Simulation summary

r2SCAN ΔSCF on r2SCAN+rVV10 geometries predicts that a surface Ge atom (bonded to 3 Ge, and to Si of the adsorbate; 0.5 Å below the adsorbate-free surface's top heavy atom) beside reacted SiCl4 (split into Cl3Si (on Ge) and Cl (on Ge)) on pristine p(2×2)-reconstructed Ge(100) with buckled dimers (adsorbate coverage of 0.78 per nm²) (remark: its lab check passed, but had no case like this; a 3p hole stands in for the 3d one; other products may be lower) has a Ge 3d5/2 core-electron binding energy (CEBE) from the adsorbate-free substrate's vacuum level on a scale anchored to one measured line of 33.91 eV, a ΔBE(Ge 3d5/2) vs. the substrate peak of 0.12 eV, an initial-state component of the Ge 3d5/2 binding energy shift with respect to the substrate line of 0.02 eV and a final-state term of ΔE<sub>B</sub>(Ge 3d5/2) relative to the substrate peak of 0.10 eV.